Task: estimate the PW91 result for ordered Sn0.125Si0.875C (space group #156).
Answer: directional harmonic mean hole mass ⟨1/mh*⟩⁻¹ 0.616 m₀

Q: What does PBE give for ordered Mg0.5Zn0.5O (space group #160) (under 12 GPa pressure)?
A: The static εr is 6.8.

Q: What does PBEsol give for TiOHCl (space group #25) (ε_biax = +1.6% in the (001) plane)?
A: The volume is 12.3 Å3/atom.

Q: What does PBEsol give for ordered Ge0.25Si0.75 (space group #160)?
A: The directional harmonic mean hole mass ⟨1/mh*⟩⁻¹ is 0.185 m₀.

Q: What does PET-MAD-S 1.6 (machine-learned potential) give for LiScN2I2 (space group #14) (remark: without LO-TO splitting)?
A: The ω_max(Γ) is 1885 cm⁻¹.

Task: estimate the HSE06@PBE result for a sheet of MgSnS2 (+4% uniaxial strain along a shortest lattice vector, other dimensions held).
Answer: calculated minimum direct band gap 2.328 eV

Task: estimate the PBEsol result for ordered CdSe0.2Te0.8 (space group #82).
Answer: volume 32.9 Å3/atom

Q: What does SevenNet-0 (machine-learned potential) give for Al4TiC4 (space group #164)?
A: The volume is 11.3 Å3/atom.

Q: What does PBE give for LaBiFe2O6 (space group #146) (ε_biax = +1% in the (0001) plane)?
A: The volume is 12.7 Å3/atom.

Task: estimate the PBEsol result for Pb2HfNbO6 (space group #99).
Answer: theoretical density 9.531 g/cm³, average nearest-neighbor distance ⟨dNN⟩ 2.137 angstrom, cell length a 5.781 angstrom, unit-cell parameter c 4.076 angstrom and shortest Pb–X distance (X any atom) 2.657 angstrom

Q: What does LDA give for As (space group Pm-3m)?
A: The B0 is 94 GPa.
As measured, As (R-3m) has a bulk modulus of 59 GPa.

Task: estimate the rev-vdW-DF2 result for gallium(II) telluride (space group #160).
Answer: E_f -0.32 eV per atom
Experiment gives GaTe (C2/m) a formation enthalpy of -78.8 kJ/mol (298 K, calorimetry).

Q: What does rVV10 give for BAl5N5As (space group #156)?
A: The volume is 12.0 Å3/atom.

Task: estimate the vdW-DF-C09 result for AlBN2 (space group #25).
Answer: calculated minimum direct band gap 2.864 eV

Q: What does PBEsol give for Ca3PSb (space group #25) (ε_biax = -1.5% in the (010) plane)?
A: The cell length a is 4.498 angstrom, the b is 5.299 angstrom, the unit-cell parameter c is 6.915 angstrom, the theoretical density is 2.750 g/cm³, the average nearest-neighbor distance ⟨dNN⟩ is 2.886 angstrom and the d_min(P–first shell) is 2.833 angstrom.

Q: What does PBEsol give for ordered AlP0.25As0.75 (space group #215) (ε = +2% along [001], all other strain components zero) (remark: doubtful)?
A: The ⟨ε∞⟩ is 9.338 and the long-wavelength index of refraction (isotropic average) is 3.056.

Task: estimate the PBE+D3(BJ) result for TaMoS4 (space group #164) (ε_biax = +1.6% in the (10-10) plane).
Answer: unit-cell parameter c 24.40 angstrom, theoretical density 6.051 g/cm³, average nearest-neighbor distance ⟨dNN⟩ 2.429 angstrom, d_min(Mo–first shell) 2.411 angstrom, longest Mo bond length in the first coordination shell 2.428 angstrom and out-of-plane strain normal to (10-10) -0.547 %

Task: estimate the PET-OMAD-S (machine-learned potential) result for ordered In0.5Ga0.5Sb (space group #156) (under 6 GPa pressure) (remark: without LO-TO splitting).
Answer: ω_max(Γ) 231 cm⁻¹

Task: estimate the SevenNet-0 (machine-learned potential) result for scandium orthoniobate (space group #65).
Answer: lowest zone-center optical phonon frequency (negative if imaginary) -89.08 cm⁻¹

Q: What does PBEsol give for RuNiAl2 (space group #123) (+3% shear, axes [100] and [001])?
A: The average nearest-neighbor distance ⟨dNN⟩ is 2.506 angstrom, the d_min(Ru–first shell) is 2.520 angstrom and the longest Ru bond length in the first coordination shell is 2.972 angstrom.

Q: What does LDA give for MoTe4Br (space group #2) (under 2 GPa pressure) (remark: doubtful)?
A: The directional harmonic mean hole mass ⟨1/mh*⟩⁻¹ is 0.621 m₀.

Task: estimate the LAK result for Sr2VPtO6 (space group P4/mmm) (remark: doubtful: it includes the strain energy of another functional's geometry).
Answer: E_f -2.38 eV per atom

Q: What does PBEsol give for a sheet of WSeTe (+2.4% biaxial strain in its plane)?
A: The E(ε) − E(0) is 14.01 meV/atom and the mean in-plane stress (σxx + σyy)/2 (negative in compression) is 2.770 N/m.

Task: estimate the PW91 result for Fe2RhCo (space group #123) (+2.25% shear, axes [100] and [001]).
Answer: density of states within about 0.2 eV of the Fermi energy 0.890 states/eV per atom, average electron speed at the Fermi level 2.753 10⁵ m/s, spin polarization near the Fermi level -65.21 % and largest local magnetic moment (spin contribution) 2.875 μ_B